Simulation summary

Formula  Symmetry  Case  Method  Remark  Threshold defect concentration (10% decrease in lattice thermal conductivity κ_lat, 300 K) [per cm³]  Threshold defect concentration (50% decrease in lattice thermal conductivity κ_lat, 300 K) [per cm³]
beta-Si3N4  P6_3/m, #176  Cd_Si defect, direction-averaged, defect charge -2, carrier-phonon scattering not included  HSE06 (partly with r²SCAN force constants) + T-matrix and Boltzmann transport  the same calculation in r2SCAN missed its lab check on dopants that give free carriers; the defect's scattering is probably a little low; this method makes the pure crystal's conductivity far too high; a defect's relative effect may be much too large  1.5e+18  2.4e+19
4H-SiC  -  Ga_C defect, 4H structure, hexagonal C lattice site, charge-neutral, spin moment 1 μB, orientation-averaged  r²SCAN + T-matrix and Boltzmann transport  this method missed its lab check; leaves out scattering by the defect's spin or reorientation; rough, as its electronic state depends on the k-points  1.1e+18  2.6e+19
C  Fd-3m  interstitial Mg, charge -2, no free-carrier scattering  r²SCAN + T-matrix and Boltzmann transport  this method missed its lab check on dopants that give free carriers  9.1e+17  1.2e+19
cubic GaAs  -  Zn_i defect, net charge: +1, unpaired electrons: 1, free-carrier scattering omitted  r²SCAN + T-matrix and Boltzmann transport  this method missed its lab check on dopants that give free carriers; the defect's scattering is probably a little low; leaves out scattering by the defect's spin or reorientation  1e+19  1.7e+20